First-principles data

[r2SCAN+rVV10] triclinic C18H20Li2O12 (P-1, triclinic): hydrogen 1s occupation number per atom = 0.6, centre of gravity of the occupied H 1s states with respect to the top of the valence band = -5.96 eV, carbon 2p occupation number per atom = 2.5, centre of gravity of the occupied C 2p states with respect to the top of the valence band = -5.31 eV, oxygen 2p occupation number per atom = 4.7, centre of gravity of the occupied O 2p states with respect to the top of the valence band = -4.26 eV
[HSE06] orthorhombic Pb2US4 (Pbam, orthorhombic): calculated band gap E_g = 1.93 eV
[r2SCAN shifted to the HSE06 gap] monoclinic Y2SiS5 (P2_1/c, monoclinic): n (λ = 589 nm, E nearly ⊥ ab) = 2.59, RI at 589 nm (vibration direction 7° from a) = 2.65, refractive index at 589 nm for light polarized along b = 2.69
[r²SCAN] RbHoP4O12 (P21/c) (remark: 4f levels left out): calculated minimum direct band gap = 6.45 eV